{"compound": "Sr3US6", "space_group": "R-3c", "method": "DFT-HSE06", "theoretical band-gap energy [eV]": 2.12}
{"compound": "CaCo6Ga6", "space_group": "Immm", "method": "DFT-r2SCAN", "theoretical band-gap energy [eV]": 0.00}